PET-OMat-S (machine-learned potential) run on Ag1 S2 Y1 (P2/m) finished: VRH shear modulus G = 23.69 GPa, Hill Young's modulus E_H = 62.15 GPa, polycrystalline Poisson's ratio ν (Hill average) = 0.312, v_L (polycrystal) = 4.343 km/s, polycrystalline shear wave velocity = 2.272 km/s, elastic Debye temperature θ_D = 263.8 K
OFR2 run on Mg5 O6 Zn1 (R32), ε_biax = +1% in the (0001) plane finished: volume per atom = 11.1 Å³ per atom
LDA run on Cl4 K1 Rb2 Tl1 (P2/m) finished: volume per atom = 30.6 Å³ per atom
MS0 run on Al1 Ta8 (I4/mmm) finished: volume per atom = 17.4 Å³ per atom
PBEsol+D3(BJ) run on Ge1 Mg4 N8 Si3 (P1), +1.2% strain applied along the [010] axis finished: computed direct band gap = 4.001 eV
MACE-MPA-0 (machine-learned potential) run on Hf2 O9 Pb3 Sn1 (P3m1) finished: minimum optical phonon frequency ω_min at the Γ point (imaginary modes negative) = 22.21 cm⁻¹
PBEsol run on Ag5 Au1 Cu2 (I4/mmm) finished: volume per atom = 15.4 Å³ per atom
r2SCAN run on Cr2 Mo1 Nb2 Ta1 (Cmmm), ε_biax = +2.4% in the (010) plane finished: longest Ta bond length in the first coordination shell = 3.246 Å, ε_⊥ (normal to the (010) plane) = -2.512 %
HSE06 run on Ag1 Pd2 Pt2 Sr1 (Imm2) finished: electronic density of states near the Fermi level (within about 0.2 eV) = 0.402 states/eV per atom
PBEsol run on C1 Sc6 Y2 (Fm-3m), lattice fixed to that of Y2Sc6O finished: electronic density of states near the Fermi level (within about 0.2 eV) = 1.593 states/eV per atom
MACE-MPA-0 (machine-learned potential) run on CsLaSe2O8 (P-3m1) finished: volume per atom = 22.6 Å³ per atom
HSE06 run on K1 Na1 S1 (P63/mmc) finished: volume per atom = 25.9 Å³ per atom
PBEsol run on Ba2 Cd1 Mg1 Se6 Zn2 (C2/m), ε_biax = -1.6% in the (010) plane finished: volume per atom = 24.4 Å³ per atom
PBEsol run on WN2 (P-6m2), -1.2% biaxial strain in the (10-10) plane finished: minimum optical phonon frequency ω_min at the Γ point (imaginary modes negative) = 574.4 cm⁻¹, average high-frequency dielectric constant = 13.40, directionally averaged long-wavelength refractive index = 3.661
LDA run on Be3 Ru1 Ti4 (Im-3m) (remark: doubtful: it includes the strain energy of another functional's geometry) finished: enthalpy of formation = -0.25 eV atom⁻¹
PBEsol run on Ga2Al2Sb3P7 (Imm2) finished: volume per atom = 23.0 Å³ per atom